Calculated properties

## ClSbTe (space group Pmn2_1, #31)
DFT-HSE06 results
computed bandgap energy: 0.64 eV

## HgAlS2 (mercury aluminum sulfide) (space group Amm2, #38)
r2SCAN+rVV10 results
lowest Γ-point optical vibrational wavenumber: -17 cm-1
maximum zone-center phonon frequency with LO-TO splitting: 513 cm-1

## intermetallic CaMgCd (space group Imma, #74), wavelength: 300, thickness: 10
DFT-PBEsol results
C*: 20
solar absorptance αs (flat surface): 23 %
daylight transmission through a film of thickness 10 nm: 50 %
photon-energy span of the hyperbolic band: 0.00 eV

## intermetallic YPdZn (space group Pnma, #62)
r2SCAN, for the best-conducting or the mean polarisation results
lowest plasmon resonance energy (max-conductivity or avg. polarization): 12.60 eV